Simulation summary

FeCr2S4 (iron chromium sulfide) [C2/m, no. 12], under an applied pressure of 6 GPa by r²SCAN => maximum distance from Fe to its first-shell neighbors 2.251 Å, volumetric change -4.276 %